Simulation summary

A surface W atom (bonded to 10 W, and to 3 C of the adsorbate; 0.1 Å above the adsorbate-free surface's top heavy atom) beside intact adsorbed pyridine on bare W(110) (coverage 0.88 per nm²) was studied in RPBE ΔSCF on r2SCAN+rVV10 geometries (remark: its lab check passed, but had no case like this), where its tungsten 4f7/2 electron binding energy below the Fermi level after calibration against a single experimental peak equals 31.24 eV and its W 4f7/2 core-level shift with respect to the substrate line equals -0.15 eV.